otherwise clean Si(001)-2×1, strained by +3.0% in its plane, reaction PH2* → PH* + H* (decomposition of an adsorbed fragment; the group's H moves to a surface Si atom that is two bonds from its site, and its P atom bonds to a surface Si atom that is two bonds from its site) at the two atoms of one dimer (Si-PH2 and Si-H), 2.51 nm² cell by r²SCAN+rVV10 (remark: a bare dimer is flat rather than buckled in some state; a structure isn't fully relaxed; its electronic state is in doubt; on this stretched face a flat dimer may be lower) → interatomic distance of the newly created H-Si bond in the reaction product 1.49 Å, interatomic distance of the newly created P-Si bond in the reaction product 2.41 Å